Simulation summary

* H/Ge₂/methyl film compressed by 2.5% and carrying 2.2×10¹³ electrons/cm²: our DFT code (LDA, charged gate) electric-field-induced band gap shift -14 meV, gate bias 2.93 V, CET 1.75 nm
* H|Ge1Si1|H at +3% strain with 14.5×10¹² holes per cm²: VASP (PBE, rigid bands) electric-field-induced band gap shift 23 meV, gate bias -1.32 V, CET 1.70 nm
* Br|Ge3|CN at −1.5% strain with 19×10¹² electrons per cm²: Quantum ESPRESSO (PBE, charged gate) electric-field-induced band gap shift 3 meV, CET 1.35 nm
* CH3|Ge1Si1|H at +1.5% strain with 8.5×10¹² holes per cm²: our DFT code (LDA, charged gate) electric-field-induced band gap shift 12 meV
* electron-doped H/Si₂Ge₁/H (17×10¹² cm⁻²) at a strain of +0.5%: VASP (PBE, rigid bands) electric-field-induced band gap shift -98 meV
* H–Si₁Ge₁–CN (ε = +1%, p_s = 2.45×10¹³ cm⁻²): Quantum ESPRESSO (PBE, charged gate) electric-field-induced band gap shift -50 meV
* H|Si1Ge2Si1|NC at −2% strain with 19×10¹² electrons per cm²: our DFT code (LDA, charged gate) electric-field-induced band gap shift -49 meV, gate bias 2.36 V, CET 1.62 nm
* H|Si1Ge3|Cl at +0.25% strain with 12.5×10¹² holes per cm²: VASP (PBE, rigid bands) electric-field-induced band gap shift -112 meV
* H|Ge2Si1|H at −0.48% strain with 6×10¹² electrons per cm²: Quantum ESPRESSO (PBE, charged gate) electric-field-induced band gap shift 51 meV, CET 1.83 nm
* H/H-terminated Si₅ slab strained by −1% with an areal electron density of 15×10¹² cm⁻²: DFT (r2SCAN) electric-field-induced band gap shift -57 meV
* H|Ge1Si2|CN at +2.72% strain with 11.5×10¹² electrons per cm²: our DFT code (LDA, rigid bands) electric-field-induced band gap shift 10 meV, gate bias 1.27 V, CET 1.73 nm
* CH3|Ge2Si2|H at +2.7% strain with 8×10¹² holes per cm²: VASP (PBE, rigid bands) electric-field-induced band gap shift 86 meV, CET 1.78 nm
* H|Si2|H at +0.18% strain with 21×10¹² electrons per cm²: VASP (PBE, rigid bands) electric-field-induced band gap shift -6 meV, gate bias 2.71 V, CET 1.67 nm
* H|Ge2|Br at +0.18% strain with 20.4×10¹² electrons per cm²: DFT (r2SCAN) electric-field-induced band gap shift -47 meV, gate bias 2.76 V, CET 1.89 nm
* Br|Ge4|Cl at −0.7% strain with 8.5×10¹² electrons per cm²: our DFT code (LDA, rigid bands) electric-field-induced band gap shift -22 meV, gate bias -0.0227 V, CET 1.86 nm